DFT results

With HSE06, we obtain for Sn4Se3STe4 (space group Cm) (remark: doubtful: it includes the strain energy of another functional's geometry) a ΔH_mix relative to SnSTe (P21/m) and SnSeTe (P21/m) of 0.390 meV atom⁻¹.